formula  space group  case  functional  result
wurtzite TeZn  P63mc  +1% (11-20) biaxial strain  bond-order (force field)  E(ε) − E(0) 1.534 meV per atom; ⟨σ_∥⟩ (tension positive) 0.885 GPa
BeSTeZn  R3m  +0.8% [0001] uniaxial strain  DFT-LDA  E(ε) − E(0) 0.500 meV per atom; tension-positive uniaxial stress 1.034 GPa
AlAs2B  Pmm2  -3% (001) biaxial strain  GGA-PBEsol  E(ε) − E(0) 18.38 meV per atom; ⟨σ_∥⟩ (tension positive) -5.762 GPa
CdHgS2  C2  +2.4% (010) biaxial strain  PET-MAD-S 1.6 (machine-learned potential)  E(ε) − E(0) 5.738 meV per atom; ⟨σ_∥⟩ (tension positive) 1.625 GPa